First-principles data

Ge5Si11 (Pm) by GFN1-xTB (tight binding) (remark: doubtful) => mean electron effective mass 0.38 m_e
Sn3SiC4 (P-43m), under biaxial strain of -0.8% in the (001) plane by PBE+D3 => hole mass (harmonic mean over directions) 0.509 m_e, energy relative to the unstrained cell 1.540 meV/atom, mean in-plane stress, positive in tension -2.118 GPa
alpha-LiAlO2 (R-3m), +1.5% biaxial strain in the (0001) plane by GW (G0W0 from PBE) => theoretical smallest direct gap 8.925 eV
Zn2Cd2SeTe3 (C2) by PBEsol => hole mass (harmonic mean over directions) 0.156 m_e, shear modulus (Hill average) 19.01 GPa, Young's modulus (Hill average) 50.41 GPa, Poisson's ratio (Hill average) 0.326, longitudinal speed of sound in a polycrystal 3.566 km/s
SnSi7 (Amm2), same cell size and shape as GeSi7 by PET-OMat-S (machine-learned potential) => bulk modulus 99 GPa
CdZnS2 (P3m1), +1% biaxial strain in the (0001) plane by Stillinger-Weber (force field) => volume 22.4 Å³/atom
CuAu-I GaAlAs2 by rSCAN => mean electron effective mass 0.16 m_e
Fe3Co2Ni (Cmmm), -1% biaxial strain in the (001) plane by PBE => longest distance from Fe to its first shell of neighbours 3.068 Å, strain normal to the (001) plane 1.676 %